DFT results

Compound  System  Theory  Remark  Result
amorphous phase of In-Ga-Zn-O with 1:2:1 cation stoichiometry  Ga atom (bonded to 4 O; 3.18 Å from the defect) (the higher in coupling of 2 such) at interstitial H (charge +1; as a hydroxyl; nearest metals Zn at 2.5 Å, Zn at 2.5 Å, Zn at 2.5 Å, Ga at 3.2 Å and Ga at 3.2 Å)  HSE06 on r²SCAN geometries  such values missed their lab check; a learned potential made the glass  C_Q (e²qQ/h) of ⁷¹Ga 14.4 MHz
gaseous GaMe2(vinyl)  -  PBE0-D3(BJ)  -  d_min(Ga-C), central atom to ligand 1.950 Å; longest center-to-ligand Ga-C distance 1.961 Å; central Ga atomic charge from intrinsic atomic orbitals 0.91 e; net Bader charge on the Ga center 1.33 e